BaCaBiH (space group P4/nmm) by r²SCAN+rVV10 => quadrupole coupling size (Ca) 0.329 MHz, highest NQR line (Ca) 0.071 MHz, field gradient Vzz (Bi) 10.4 ×10²¹ V/m², field gradient's asymmetry (Bi) 0.00, quadrupole coupling size (Bi) 106 MHz, highest NQR line (Bi) 17.6 MHz
CaFeIrC2 (space group Cm) by DFT (r2SCAN) => electrons per atom (filled shells, Fe 3d) 6.7, band centre from the Fermi level (filled shells, Fe 3d) -2.42 eV, electrons per atom (filled shells, Ir 5d) 7.3, band centre from the Fermi level (filled shells, Ir 5d) -4.31 eV, electrons per atom (filled shells, C 2p) 3.4, band centre from the Fermi level (filled shells, C 2p) -4.78 eV